DFT results

Task: estimate the HSE06 on r²SCAN+rVV10 geometries result for polar orthorhombic (Pca21) HfO2 with Gd on 3.12% of the cation sites and F on 1.56% of the anion sites (stress-free, one quasi-random Hf31GdO63F cell, lowest unconstrained path found for polarization reversal in 32 formula units) (remark: not checked against measurements).
Answer: switching barrier 67.8 meV per formula unit

Task: estimate the LDA result for Hf0.5Zr0.5O2 (polar orthorhombic Pca2₁) doped with Y on 6.25% of the cation sublattice and charge-balanced by vacancies on 1.56% of O sites ((111) film, -2% biaxial strain, one Hf15Zr15Y2O63 SQS, lowest-barrier unconstrained switching path found, 32 f.u.) (remark: not checked against measurements).
Answer: switching barrier 33.2 meV per formula unit